{"compound": "CrIr3", "space_group": "Pm-3m", "system": "(311) surface, 5.7 Å film", "method": "DFT (PBEsol)", "WF [eV]": 4.84}
{"compound": "GeSi5", "space_group": "R3", "system": "neutral germanium-on-silicon antisite (site 6 of 6), 48-atom supercell, Si-rich conditions", "method": "hybrid DFT (HSE06)", "remark": "doubtful: it includes the strain energy of another functional's geometry", "ΔE_f [eV]": -0.09}
{"compound": "MoPd4(10-11) slab", "space_group": "R-3m", "system": "slab thickness = 9.5 Å", "method": "DFT (r2SCAN)", "average nearest-neighbor distance ⟨d_NN⟩ [Å]": 2.669, "separation of the film's two opposite outermost atomic planes [Å]": 8.924, "shortest interatomic contact [Å]": 2.584}
{"compound": "Y2HfGa2(100) slab", "space_group": "P4/mbm", "system": "slab thickness = 7.3 Å", "method": "DFT (r2SCAN)", "WF [eV]": 2.97}
{"compound": "Np4AsP3", "space_group": "Im-3m", "method": "DFT (PBEsol)", "computed bandgap [eV]": 0.00}
{"compound": "Mo4GaGeC2(11-20) slab", "space_group": "P-6m2", "system": "slab thickness = 6.2 Å", "method": "hybrid DFT (HSE06)", "density of states N(E) averaged over approximately E_F ± 0.2 eV [states/eV per atom]": 0.481}
{"compound": "TiAg4", "space_group": "Immm", "method": "hybrid DFT (HSE06)", "computed bandgap [eV]": 0.00}
{"compound": "CoCu6Al", "space_group": "Pmmm", "system": "Ga substituting for Co, 1 in 4", "method": "PBEsol+DMFT", "largest paramagnetic-state d-shell local moment at long times [μB]": 1.163, "largest unscreened (instantaneous) d-shell local moment [μB]": 1.655}